monoclinic Ga2O3, Ir substitutional on Ga (IrGa), charge +1, spin 1/2, on the Ga site with 6 O at a mean 2.00 Å, about Cs symmetry, nucleus: Ga with 4 O at 1.82 to 1.91 Å, 3.36 Å from the atom with the most spin; hybrid DFT (HSE06) (remark: the isotropic part lacks core polarization); principal ⁶⁹Ga hyperfine value (smallest in size) 27.5 MHz; principal ⁶⁹Ga hyperfine value (middle in size) 27.8 MHz; principal ⁶⁹Ga hyperfine value (largest in size) 37.0 MHz
4H-SiC [P63mc], Ga on Si's site next to S on C's site, 4H polytype, charge 0, spin 1/2, on the hexagonal site of C and the hexagonal site of Si, about C1 symmetry, nucleus: Ga with 3 C at 1.94 to 1.95 Å and 1 S at 2.28 Å, part of the defect, 3.63 Å from the atom with the most spin; hybrid DFT (HSE06) (remark: may not be the lowest state of this charge; the cell is far too small for this state; sensitive to the k-mesh; rough, as it's sensitive to the k-mesh; the isotropic part lacks core polarization); principal ⁶⁹Ga hyperfine value (smallest in size) 3.85 MHz; principal ⁶⁹Ga hyperfine value (middle in size) 4.39 MHz; principal ⁶⁹Ga hyperfine value (largest in size) 4.44 MHz
wurtzite GaN [P63mc], B on Ga's site next to Li on Ga's site, charge -1, spin 1/2, about C1 symmetry, nucleus: Ga with 4 N at 1.93 to 2.01 Å, 2.01 Å from the atom with the most spin; hybrid DFT (HSE06) (remark: the isotropic part lacks core polarization); principal ⁶⁹Ga hyperfine value (smallest in size) -92.5 MHz; principal ⁶⁹Ga hyperfine value (middle in size) -94.3 MHz; principal ⁶⁹Ga hyperfine value (largest in size) -96.9 MHz
alpha-Al2O3 [R-3c], Ga on Al's site next to interstitial Cu, charge 0, spin 1/2, about C3 symmetry, nucleus: Ga with 3 O at 1.91 to 1.92 Å and 1 Cu at 2.10 Å, part of the defect and with the most spin; hybrid DFT (HSE06) (remark: this charge is never the stable one; the isotropic part lacks core polarization); principal ⁶⁹Ga hyperfine value (smallest in size) 5800 MHz; principal ⁶⁹Ga hyperfine value (middle in size) 5800 MHz; principal ⁶⁹Ga hyperfine value (largest in size) 5955 MHz
ZnGaInO4 [P2/m, monoclinic], vanadium substitutional on Ga, Ga and Zn ordered in rows, charge 0, spin 1, about Cs symmetry, nucleus: Ga with 5 O at 1.87 to 2.15 Å, 3.09 Å from the atom with the most spin; hybrid DFT (HSE06) (remark: the isotropic part lacks core polarization); principal ⁶⁹Ga hyperfine value (smallest in size) 46.2 MHz; principal ⁶⁹Ga hyperfine value (middle in size) 46.3 MHz; principal ⁶⁹Ga hyperfine value (largest in size) 49.8 MHz
zinc-blende GaAs [F-43m], Si on As's site next to a vacancy of As, charge -1, spin 1/2, about C1 symmetry, nucleus: Ga with 4 As at 2.44 to 2.46 Å, 4.12 Å from the atom with the most spin; hybrid DFT (HSE06) (remark: this charge is never the stable one; the isotropic part lacks core polarization); principal ⁶⁹Ga hyperfine value (smallest in size) 138 MHz; principal ⁶⁹Ga hyperfine value (middle in size) 140 MHz; principal ⁶⁹Ga hyperfine value (largest in size) 157 MHz
zinc-blende GaP, defect pair of a Zn substitutional on Ga and a Zn substitutional on Ga (ZnGa–ZnGa), charge -1, spin 1/2, about C2v symmetry, nucleus: Ga with 4 P at 2.32 to 2.37 Å, 2.32 Å from the atom with the most spin, mean of 2 alike; hybrid DFT (HSE06) (remark: probably depends on the cell's size; the isotropic part lacks core polarization); principal ⁶⁹Ga hyperfine value (smallest in size) -37.6 MHz; principal ⁶⁹Ga hyperfine value (middle in size) -38.2 MHz; principal ⁶⁹Ga hyperfine value (largest in size) -40.4 MHz
rutile SnO2 [P42/mnm, tetragonal], defect pair of a H interstitial and a Ga substitutional on Sn (H_i–Ga_Sn), charge +1, spin 1/2, about C1 symmetry, nucleus: Ga with 6 O at 1.88 to 2.25 Å, part of the defect, 2.25 Å from the atom with the most spin; hybrid DFT (HSE06) (remark: the isotropic part lacks core polarization); principal ⁶⁹Ga hyperfine value (smallest in size) -17.8 MHz; principal ⁶⁹Ga hyperfine value (middle in size) -18.5 MHz; principal ⁶⁹Ga hyperfine value (largest in size) -19.2 MHz